Formula & Space group & System & Functional & Remark & Electron work function [eV] \\
\hline
cubic MoMnFeAl (110) & F-43m, cubic & 4.1 Å thick film & rMS-RPBEl & doubtful & 4.61 \\
NbPd2 & - & (110) slab, thickness: approx. 9 Å & HSE12s & - & 4.71 \\
tetragonal TaCu2Zn3 (110) & P4/mmm, tetragonal & 8.0 Å thick film & r2SCAN & - & 4.43 \\
Hf2Mo3Ge4 & P21/c & (010) surface, 10.2 Å film & HSE06 & - & 3.79 \\